compound & space group & method & EFG V$_{zz}$ (Sc) [×10²¹ V/m²] & EFG asymmetry parameter η at the Sc site & Sc quadrupolar coupling constant C$_{Q}$ (absolute value) [MHz] & highest-frequency Sc NQR line [MHz] & EFG V$_{zz}$ (Ge) [×10²¹ V/m²] & EFG asymmetry parameter η at the Ge site \\
\hline
scandium platinum germanide ScPtGe & P6$_{3}$mc & DFT (r2SCAN) & 0.97 & 0.00 & 5.18 & 1.11 & 9.10 & 0.00 \\